Q: What does r²SCAN+SOC give for rhombohedral Ir6Nb7 (No. 166)?
A: The N(E) within ~0.4 eV of E_F is 0.807 states/eV per atom.

Q: What does HSE06 hybrid DFT give for the neutral oxygen interstitial (O_i) in tetragonal HgRb2C4N4 (No. 141) (44 atoms/cell)?
A: The largest host-atom relaxation distance is 0.178 Å.

Q: What does r²SCAN+SOC give for a tin dopant on a germanium site (Sn_Ge) (site 1 of 2) in tetragonal Si4CGe3 (No. 115) (1 out of 12)?
A: The N(E) within ~0.4 eV of E_F is 0.082 states/eV per atom.

Task: estimate the rev-vdW-DF2 result for the (110) surface of orthorhombic ZnCdS2 (No. 31) (film 3.4 angstroms in thickness).
Answer: E_vac − E_CBM 3.63 eV

Q: What does MACE-MPA-0 (machine-learned potential) give for Sb substituting for Te (next to 3 Cd and 1 Mg) in MgCd3S3Te (Cm) (1 in 4)?
A: The substitutional energy is 1.35 eV.

Task: estimate the r²SCAN+D3(BJ) result for a 2D sheet of monoclinic TiHf4SSe9 (No. 8) (1L).
Answer: valence band maximum below the vacuum level 5.84 eV

Task: estimate the DFT-LDA result for tetragonal Ga2In3Te5 (No. 139).
Answer: N(E) within ~0.2 eV of E_F 0.434 states/eV per atom

Q: What does DFT (PBEsol) give for rhombohedral Al3In2P5 (No. 160)?
A: The m_h* (harmonic average over directions) is 0.301 m_e, the G_VRH is 39.24 GPa, the Young's modulus (Voigt–Reuss–Hill average) is 100.8 GPa, the single-crystal elastic constant C11 is 137.2 GPa and the single-crystal elastic constant C12 is 51.35 GPa.